DFT results

When the (100) MgZr2As2 surface (P4/mbm) (14.6 Å thin film) is calculated with PET-OMAD-S (machine-learned potential), the surface formation energy is 1.6 J/m2.

When the (010) Ru3CuAl8 surface (Immm) (12.5 Å thin film) is calculated with BEEF-vdW (remark: doubtful: it includes the strain energy of another functional's geometry), the surface formation energy is 1.7 J/m2.

When the (110) surface of RuPtZnAl (F-43m) (17.0 Å film) is calculated with DFT-LDA (remark: doubtful: it includes the strain energy of another functional's geometry), the surface formation energy is 2.3 J/m2.

We ran HSE06 hybrid DFT on the (010) Ca2LaIr surface (Pnma) (9.6 Å thin film) (remark: doubtful: it includes the strain energy of another functional's geometry) and found that its surface formation energy is 0.5 J/m2.

We ran DFT (PBEsol) on the (100) surface of In2SnTeO8 (Cmmm) (10.0 Å film) and found that its surface formation energy is 1.9 J/m2.

We ran r2SCAN meta-GGA on the (110) YScPt2 surface (Fm-3m) (9.5 Å thin film) and found that its surface formation energy is 1.1 J/m2.

We ran MACE-MPA-0 (machine-learned potential) on the (001) surface of CaPd4P2 (P42/mnm) (7.4 Å film) and found that its surface formation energy is 1.1 J/m2.

When the (001) K2Ag2GeSe4 surface (Fddd) (10.7 Å thin film) is calculated with DFT-LDA (remark: doubtful: it includes the strain energy of another functional's geometry), the surface formation energy is 0.3 J/m2.

We ran MACE-MPA-0 (machine-learned potential) on the (010) Ni3Cu2Ga surface (Cmmm) (10.9 Å thin film) and found that its surface formation energy is 1.8 J/m2.

When the (110) V2In surface (I4/mmm) (4.5 Å thin film) is calculated with HSE06 hybrid DFT (remark: doubtful: it includes the strain energy of another functional's geometry), the surface formation energy is 1.7 J/m2.

We ran r2SCAN meta-GGA on the (001) cubic BaSi2 surface (11.7 Å thin film) and found that its surface formation energy is 0.8 J/m2.

We ran r2SCAN meta-GGA on the (10-11) V7W6 surface (R-3m) (4.2 Å thin film) and found that its surface formation energy is 3.2 J/m2.

We ran PET-OMat-S (machine-learned potential) on the (101) Ca5PdAg4 surface (P4/mmm) (10.6 Å thin film) and found that its surface formation energy is 0.6 J/m2.

We ran vdW-DF3-opt2 on the (100) surface of MgZnTe2 (Pna21) (11.4 Å film) (remark: doubtful: it includes the strain energy of another functional's geometry) and found that its surface formation energy is 0.4 J/m2.

When the (10-10) surface of Ca2Cu3Zn (P63/mmc) (9.2 Å film) is calculated with r2SCAN+rVV10, the surface formation energy is 0.9 J/m2.

When the (100) BaCuSeF surface (P4/nmm) (4.2 Å thin film) is calculated with DFT (PBEsol), the surface formation energy is 0.5 J/m2.

When the (10-10) CaCu2Si surface (P6_3/mmc) (7.0 Å thin film) is calculated with WC (remark: doubtful: it includes the strain energy of another functional's geometry), the surface formation energy is 1.6 J/m2.

When the (100) SrCuMnGe2 surface (I-4m2) (6.3 Å thin film) is calculated with DFT (PBEsol), the surface formation energy is 1.2 J/m2.

When the (010) La8Al2Ge surface (C2/m) (7.8 Å thin film) is calculated with DFT (PBEsol), the surface formation energy is 0.9 J/m2.

We ran HSE06 hybrid DFT on the (001) NaLiTe surface (Pnma) (8.3 Å thin film) and found that its surface formation energy is 0.3 J/m2.

When the (110) Rb2PdCl3I surface (Amm2) (6.2 Å thin film) is calculated with DFT (PBEsol), the surface formation energy is 0.2 J/m2.

When the (110) KNa2Sb surface (Fm-3m) (5.4 Å thin film) is calculated with LDA (VWN) (remark: doubtful: it includes the strain energy of another functional's geometry), the surface formation energy is 0.3 J/m2.

When the (11-20) Nb2CSb surface (R-3m) (11.4 Å thin film) is calculated with HSE12s (remark: doubtful: it includes the strain energy of another functional's geometry), the surface formation energy is 2.1 J/m2.

When the (11-20) Mg2YPd4Al surface (R-3m) (4.5 Å thin film) is calculated with r2SCAN meta-GGA, the surface formation energy is 1.2 J/m2.